DFT results

r²SCAN+rVV10 run on (100)-oriented Sc3MgIn surface (Cmcm, no. 63) finished: work function = 3.7 eV
r2SCAN meta-GGA run on (001)-oriented beta-elemental tantalum surface (P42/mnm, no. 136) finished: work function = 3.9 eV; vs observed: Ta (Im-3m): work function 4.15 eV (single crystal, (001) face)
r²SCAN+rVV10 run on (110)-oriented Heusler Ni2HfGa surface, spin-unpolarized finished: work function = 4.2 eV
r2SCAN meta-GGA run on (105)-oriented alpha-thorium disilicide surface finished: work function = 3.6 eV
r2SCAN meta-GGA run on (110)-oriented Sc5Te4 surface (I4/m, no. 87) finished: work function = 3.2 eV
r2SCAN meta-GGA run on (211)-oriented Hf2NbSi2 surface (P4/mbm, no. 127) finished: work function = 4.0 eV
r2SCAN meta-GGA run on (100)-oriented face-centered tetragonal indium metal surface finished: work function = 3.9 eV; vs observed: In (I4/mmm): work function 4.09 eV (polycrystal, photoelectric effect)
r2SCAN meta-GGA run on (110)-oriented ThPb3 surface (Pm-3m, no. 221) finished: work function = 3.5 eV
RPBE run on (118)-oriented Pt2Cd surface (I41/amd, no. 141) finished: work function = 4.7 eV
r2SCAN meta-GGA run on (010)-oriented Sc6TcPd5 surface (Cmmm, no. 65) finished: work function = 3.8 eV
r2SCAN meta-GGA run on lithium ruthenate (Li2RuO3) (C2/m, no. 12), (001) face finished: work function = 2.3 eV
r2SCAN meta-GGA run on (110)-oriented CsCl-type TiRu surface finished: work function = 4.5 eV
r2SCAN meta-GGA run on (112)-oriented VNi2Ir surface (I-4m2, no. 119), spin-unpolarized finished: work function = 5.1 eV
r2SCAN meta-GGA run on OsGe2 (C2/m), (20-1) surface finished: work function = 4.9 eV
r2SCAN meta-GGA run on (112)-oriented Zr2Cu2In surface (P42/mnm, no. 136) finished: work function = 3.9 eV
r2SCAN meta-GGA run on (11-26)-oriented Ta6MnAl6 surface (R-3m, no. 166) finished: work function = 4.2 eV
RPBE run on (0001)-oriented ZrMn6Ge6 surface (P6/mmm, no. 191) finished: work function = 4.7 eV
r2SCAN meta-GGA run on V5Ge3 (I4/mcm), (211) surface finished: work function = 4.5 eV
RPBE run on (130)-oriented La2Pd4Zn5 surface (Fmmm, no. 69) finished: work function = 3.3 eV
r2SCAN meta-GGA run on (110)-oriented ordered Hf0.5Ti0.5Rh surface (P4/mmm, no. 123) finished: work function = 4.2 eV
RPBE run on (101)-oriented CuGa surface (Pnma, no. 62) finished: work function = 4.1 eV
r2SCAN meta-GGA run on Sc4Se2S3 (C2/m), (101) surface finished: work function = 3.6 eV
r2SCAN meta-GGA run on (111)-oriented Sc2Co5B4 surface (Fmmm, no. 69), spin-unpolarized finished: work function = 4.0 eV
DFT (PBEsol) run on (331)-oriented L21 CeAu2In surface finished: work function = 3.9 eV